DFT results

We ran rev-vdW-DF2 on the band of the O-H stretch of weakly hydrogen-bonded OH bonded to Si (2 modes per cell) at the reacting site before the step O-Ru(C5H5)* + HCOOH → O-Ru(O2CH)* + CpH (earlier: RuCp2 binds at O-H and loses Cp as CpH) on OH-terminated α-cristobalite SiO$_2$(101) with 4.9 single Si-OH groups per nm² (cell area 1.6 nm²) and found that its mean length of the stretching bonds is 0.981 Å.